Relaxed structures from a DFT study of the ligand transfer F* + AlCl(CH3)2 → CH3* + AlFCl(CH3), which hands CH3 to a top Hf atom (originally bonded to 6 F) on amorphous HfF4

They can include metastable forms and reference structures, such as a clean host or a free molecule. Learned potentials proposed many of the starting structures, and made any amorphous part.

A slab (AlC2ClF84H6Hf21), relaxed in r2SCAN+rVV10 with the first 41 atoms held:
115
Lattice="11.8 0 0 0 11.8 0 0 0 27.5" pbc="T T F"
F 5.717 9.584 6
F 1.492 7.548 6.907
F 9.397 2.659 7.144
F 1.214 11.111 7.293
F 5.964 4.958 7.647
F 2.848 3.16 7.697
F 9.274 11.02 7.718
F 5.382 11.571 7.737
F 3.58 6.214 7.822
F 3.494 8.928 7.803
Hf 5.394 9.531 7.841
F 5.854 7.575 8.051
F 11.416 1.073 8.326
F 5.754 2.096 8.572
F 0.294 3.442 8.555
F 7.288 9.639 8.612
F 8.407 6.707 8.658
Hf 2.073 7.484 8.687
Hf 10.201 2.698 8.822
F 10.072 4.825 8.817
F 11.653 7.276 8.796
F 3.118 0.094 8.944
F 1.584 5.478 9.087
Hf 5.205 5.897 9.073
Hf 1.021 11.507 9.11
F 1.482 9.423 9.271
Hf 2.189 3.504 9.42
Hf 8.826 10.73 9.517
Hf 5.036 0.693 9.615
F 9.318 0.978 9.594
F 9.474 8.8 9.646
Hf 9.971 6.732 9.745
F 4.931 10.3 9.732
F 11.016 10.793 9.744
F 8.427 3.249 9.844
F 3.878 7.447 9.807
F 1.375 1.622 9.867
F 7.02 11.754 9.894
F 3.743 4.77 10.005
F 3.712 2.307 10.123
F 6.196 4.356 10.172
F 6.239 6.872 10.552
F 10.857 2.76 10.87
F 1.624 7.33 10.862
F 10.918 5.33 10.993
F 1.735 11.213 11.118
F 6.034 1.945 11.169
F 1.301 3.785 11.301
F 8.691 6.657 11.344
F 11.053 7.761 11.256
F 7.414 8.957 11.43
F 4.176 0.213 11.491
Hf 7.349 3.431 11.546
F 9.03 11.053 11.593
F 8.402 1.665 12.043
F 11.309 0.377 12.107
F 9.149 4.098 12.188
F 6.877 5.221 12.408
Hf 7.026 7.35 12.426
Hf 11.34 3.98 12.484
F 2.261 9.198 12.474
Hf 0.763 7.727 12.662
F 0.678 5.678 12.809
F 11.533 9.533 12.847
Hf 2.891 11.096 12.776
F 5.098 7.066 12.902
F 4.621 10.009 12.855
Hf 9.696 0.487 13.11
F 2.399 1.3 13.067
F 10.516 2.367 13.448
F 4.059 4.424 13.36
F 6.816 3.009 13.51
F 2.551 6.933 13.508
F 4.676 1.592 13.732
F 1.121 3.347 13.75
F 10.815 7.234 13.676
F 8.322 6.912 13.935
F 6.756 8.867 13.867
F 6.489 11.606 13.869
F 9.463 10.46 14.041
F 10.494 4.825 14.125
F 1.328 10.989 14.095
Hf 3.06 2.853 14.345
F 8.358 1.182 14.631
Hf 4.042 6.245 14.721
F 0.943 8.486 14.672
F 3.691 11.107 14.749
F 10.976 0.268 14.761
F 4.334 8.42 14.915
Hf 11.411 10.045 14.921
Hf 5.481 10.08 14.876
Hf 6.367 1.679 14.979
F 5.889 5.827 14.991
F 2.786 4.637 15.328
Hf 9.847 6.446 15.387
F 4.882 2.995 15.553
F 10.182 8.561 15.583
F 8.558 4.819 15.695
F 2.489 1.857 15.824
F 5.661 0.172 16.088
F 11.537 6.1 16.133
F 7.285 2.656 16.429
F 6.341 9.505 16.443
F 3.647 6.649 16.511
F 0.185 10.371 16.672
Al 7.933 4.282 17.334
Cl 8.81 6.951 17.495
H 5.944 5.882 17.642
H 10.408 3.686 17.712
H 5.402 4.218 17.834
C 6.232 4.903 18.025
C 9.474 3.564 18.269
H 9.368 2.495 18.478
H 6.314 5.01 19.111
H 9.621 4.062 19.231

A slab (AlC2ClF84H6Hf21), relaxed in r2SCAN+rVV10 with the first 41 atoms held:
115
Lattice="11.8 0 0 0 11.8 0 0 0 27.5" pbc="T T F"
F 5.717 9.584 6
F 1.492 7.548 6.907
F 9.397 2.659 7.144
F 1.214 11.111 7.293
F 5.964 4.958 7.647
F 2.848 3.16 7.697
F 9.274 11.02 7.718
F 5.382 11.571 7.737
F 3.58 6.214 7.822
F 3.494 8.928 7.803
Hf 5.394 9.531 7.841
F 5.854 7.575 8.051
F 11.416 1.073 8.326
F 5.754 2.096 8.572
F 0.294 3.442 8.555
F 7.288 9.639 8.612
F 8.407 6.707 8.658
Hf 2.073 7.484 8.687
Hf 10.201 2.698 8.822
F 10.072 4.825 8.817
F 11.653 7.276 8.796
F 3.118 0.094 8.944
F 1.584 5.478 9.087
Hf 5.205 5.897 9.073
Hf 1.021 11.507 9.11
F 1.482 9.423 9.271
Hf 2.189 3.504 9.42
Hf 8.826 10.73 9.517
Hf 5.036 0.693 9.615
F 9.318 0.978 9.594
F 9.474 8.8 9.646
Hf 9.971 6.732 9.745
F 4.931 10.3 9.732
F 11.016 10.793 9.744
F 8.427 3.249 9.844
F 3.878 7.447 9.807
F 1.375 1.622 9.867
F 7.02 11.754 9.894
F 3.743 4.77 10.005
F 3.712 2.307 10.123
F 6.196 4.356 10.172
F 6.238 6.874 10.55
F 10.856 2.761 10.87
F 1.623 7.33 10.863
F 10.918 5.33 10.993
F 1.734 11.214 11.118
F 6.034 1.945 11.17
F 1.302 3.784 11.302
F 8.69 6.658 11.343
F 11.051 7.76 11.259
F 7.415 8.959 11.427
F 4.176 0.214 11.492
Hf 7.35 3.431 11.546
F 9.031 11.054 11.593
F 8.404 1.666 12.042
F 11.31 0.378 12.106
F 9.149 4.101 12.189
F 6.876 5.222 12.406
Hf 7.025 7.352 12.422
Hf 11.341 3.981 12.484
F 2.259 9.198 12.475
Hf 0.763 7.728 12.663
F 0.679 5.679 12.808
F 11.533 9.533 12.848
Hf 2.89 11.097 12.777
F 5.097 7.066 12.9
F 4.618 10.008 12.854
Hf 9.698 0.487 13.11
F 2.399 1.301 13.071
F 10.516 2.368 13.448
F 4.059 4.428 13.361
F 6.818 3.01 13.51
F 2.55 6.934 13.511
F 4.675 1.597 13.733
F 10.817 7.233 13.683
F 1.123 3.348 13.751
F 8.32 6.909 13.93
F 6.755 8.867 13.864
F 6.482 11.608 13.865
F 9.464 10.459 14.042
F 10.499 4.829 14.127
F 1.328 10.99 14.096
Hf 3.061 2.856 14.348
F 8.357 1.18 14.628
Hf 4.046 6.245 14.718
F 0.944 8.487 14.674
F 3.691 11.108 14.747
F 10.975 0.268 14.761
F 4.336 8.42 14.917
Hf 11.411 10.044 14.923
Hf 5.482 10.081 14.873
Hf 6.368 1.68 14.979
F 5.893 5.826 14.986
F 2.784 4.64 15.325
Hf 9.835 6.446 15.388
F 4.89 3.003 15.554
F 10.184 8.562 15.587
F 8.566 4.803 15.698
F 2.5 1.857 15.828
F 5.658 0.176 16.087
F 11.511 6.1 16.165
F 7.291 2.644 16.435
F 6.35 9.514 16.438
F 3.662 6.645 16.512
F 0.186 10.376 16.673
Al 7.966 4.25 17.342
Cl 8.737 6.972 17.458
H 5.825 5.673 17.559
H 9.75 2.507 17.934
H 10.444 4.119 18.023
H 5.535 4.027 18.117
C 6.275 4.832 18.086
C 9.54 3.539 18.229
H 6.436 5.162 19.117
H 9.415 3.54 19.314

A slab (AlC2ClF84H6Hf21), relaxed in r2SCAN+rVV10 with the first 41 atoms held:
115
Lattice="11.8 0 0 0 11.8 0 0 0 27.5" pbc="T T F"
F 5.717 9.584 6
F 1.492 7.548 6.907
F 9.397 2.659 7.144
F 1.214 11.111 7.293
F 5.964 4.958 7.647
F 2.848 3.16 7.697
F 9.274 11.02 7.718
F 5.382 11.571 7.737
F 3.58 6.214 7.822
F 3.494 8.928 7.803
Hf 5.394 9.531 7.841
F 5.854 7.575 8.051
F 11.416 1.073 8.326
F 5.754 2.096 8.572
F 0.294 3.442 8.555
F 7.288 9.639 8.612
F 8.407 6.707 8.658
Hf 2.073 7.484 8.687
Hf 10.201 2.698 8.822
F 10.072 4.825 8.817
F 11.653 7.276 8.796
F 3.118 0.094 8.944
F 1.584 5.478 9.087
Hf 5.205 5.897 9.073
Hf 1.021 11.507 9.11
F 1.482 9.423 9.271
Hf 2.189 3.504 9.42
Hf 8.826 10.73 9.517
Hf 5.036 0.693 9.615
F 9.318 0.978 9.594
F 9.474 8.8 9.646
Hf 9.971 6.732 9.745
F 4.931 10.3 9.732
F 11.016 10.793 9.744
F 8.427 3.249 9.844
F 3.878 7.447 9.807
F 1.375 1.622 9.867
F 7.02 11.754 9.894
F 3.743 4.77 10.005
F 3.712 2.307 10.123
F 6.196 4.356 10.172
F 6.249 6.868 10.546
F 10.858 2.762 10.873
F 1.641 7.351 10.855
F 10.9 5.323 10.99
F 1.73 11.205 11.123
F 6.024 1.934 11.161
F 1.296 3.797 11.297
F 11.064 7.755 11.253
F 8.691 6.655 11.35
F 7.409 8.946 11.449
F 4.161 0.227 11.471
Hf 7.337 3.415 11.562
F 9.026 11.061 11.596
F 8.401 1.665 12.027
F 11.29 0.397 12.124
F 9.139 4.093 12.214
F 6.869 5.198 12.428
Hf 7.012 7.331 12.427
Hf 11.349 3.982 12.474
F 2.3 9.217 12.492
Hf 0.79 7.759 12.642
F 0.659 5.711 12.782
F 11.546 9.544 12.824
F 4.667 10.076 12.85
Hf 2.902 11.131 12.784
F 5.08 7.02 12.863
F 2.361 1.34 12.993
Hf 9.676 0.504 13.122
F 4.03 4.402 13.313
F 10.514 2.393 13.458
F 6.737 2.924 13.503
F 2.539 6.922 13.491
F 1.116 3.37 13.742
F 10.821 7.285 13.673
F 4.584 1.382 13.822
F 8.319 6.848 13.937
F 6.735 8.799 13.885
F 9.477 10.458 14.029
F 1.269 11.066 14.033
F 6.595 11.51 13.967
F 10.53 4.904 14.12
Hf 3.067 2.817 14.32
F 8.373 1.256 14.628
Hf 4.029 6.208 14.693
F 0.955 8.521 14.658
F 10.938 0.295 14.789
F 3.555 10.898 14.774
F 4.317 8.347 14.864
Hf 5.438 10.032 14.888
Hf 11.423 10.084 14.902
Hf 6.361 1.593 15.05
F 5.881 5.841 15.005
F 2.787 4.598 15.31
Hf 9.889 6.502 15.335
F 4.886 3.01 15.459
F 10.197 8.594 15.62
F 2.451 1.837 15.792
F 5.469 0.041 16.035
Cl 8.758 4.412 16.208
F 11.477 6.274 16.306
F 6.278 9.391 16.449
F 3.57 6.626 16.469
F 6.997 2.088 16.742
F 0.205 10.401 16.652
F 8.619 7.088 16.853
H 5.695 4.869 17.667
H 5.659 6.614 17.862
Al 8.06 5.757 17.996
C 6.145 5.702 18.214
H 10.445 5.706 18.937
H 5.877 5.578 19.267
C 9.436 5.616 19.347
H 9.385 4.654 19.865
H 9.326 6.39 20.113

A slab (CF83H3Hf21), relaxed in r2SCAN+rVV10 with the first 41 atoms held:
108
Lattice="11.8 0 0 0 11.8 0 0 0 27.5" pbc="T T F"
F 5.717 9.584 6
F 1.492 7.548 6.907
F 9.397 2.659 7.144
F 1.214 11.111 7.293
F 5.964 4.958 7.647
F 2.848 3.16 7.697
F 9.274 11.02 7.718
F 5.382 11.571 7.737
F 3.58 6.214 7.822
F 3.494 8.928 7.803
Hf 5.394 9.531 7.841
F 5.854 7.575 8.051
F 11.416 1.073 8.326
F 5.754 2.096 8.572
F 0.294 3.442 8.555
F 7.288 9.639 8.612
F 8.407 6.707 8.658
Hf 2.073 7.484 8.687
Hf 10.201 2.698 8.822
F 10.072 4.825 8.817
F 11.653 7.276 8.796
F 3.118 0.094 8.944
F 1.584 5.478 9.087
Hf 5.205 5.897 9.073
Hf 1.021 11.507 9.11
F 1.482 9.423 9.271
Hf 2.189 3.504 9.42
Hf 8.826 10.73 9.517
Hf 5.036 0.693 9.615
F 9.318 0.978 9.594
F 9.474 8.8 9.646
Hf 9.971 6.732 9.745
F 4.931 10.3 9.732
F 11.016 10.793 9.744
F 8.427 3.249 9.844
F 3.878 7.447 9.807
F 1.375 1.622 9.867
F 7.02 11.754 9.894
F 3.743 4.77 10.005
F 3.712 2.307 10.123
F 6.196 4.356 10.172
F 6.254 6.862 10.546
F 10.857 2.776 10.877
F 1.645 7.309 10.861
F 10.917 5.344 11.005
F 1.729 11.205 11.126
F 6.025 1.934 11.165
F 11.088 7.8 11.2
F 1.276 3.828 11.302
F 8.701 6.646 11.341
F 4.16 0.222 11.477
F 7.43 8.935 11.464
Hf 7.338 3.415 11.552
F 9.026 11.046 11.6
F 8.41 1.663 12.023
F 11.288 0.413 12.108
F 9.145 4.103 12.209
F 6.867 5.193 12.409
Hf 7.031 7.319 12.444
Hf 11.32 3.983 12.492
F 2.294 9.205 12.491
Hf 0.769 7.762 12.623
F 11.59 9.591 12.808
F 4.649 10.05 12.849
Hf 2.901 11.117 12.786
F 0.574 5.716 12.892
F 5.08 7.05 12.854
F 2.352 1.313 13.028
Hf 9.676 0.484 13.117
F 4.024 4.399 13.296
F 10.491 2.384 13.461
F 6.773 2.95 13.502
F 2.526 6.913 13.473
F 10.745 7.394 13.56
F 1.084 3.353 13.738
F 4.601 1.465 13.784
F 8.342 6.838 13.913
F 6.743 8.804 13.896
F 6.549 11.531 13.922
F 9.489 10.421 14.042
F 1.31 11.011 14.098
F 10.418 4.844 14.217
Hf 3.054 2.833 14.322
F 8.368 1.2 14.614
Hf 4.043 6.217 14.667
F 0.912 8.462 14.664
F 10.959 0.271 14.763
F 3.622 10.992 14.77
F 5.89 5.784 14.9
F 4.309 8.375 14.875
Hf 5.461 10.048 14.884
Hf 11.421 10.057 14.9
Hf 6.359 1.639 15.035
F 2.754 4.637 15.269
Hf 9.993 6.516 15.342
F 4.85 3.018 15.482
F 10.201 8.549 15.709
F 2.434 1.863 15.8
F 5.561 0.089 16.064
F 11.526 6.143 16.36
F 6.31 9.428 16.446
H 7.93 5.093 16.528
F 3.732 6.575 16.486
F 7.121 2.37 16.583
C 8.4 6.062 16.741
H 7.591 6.799 16.734
F 0.191 10.382 16.651
H 8.802 6.007 17.759
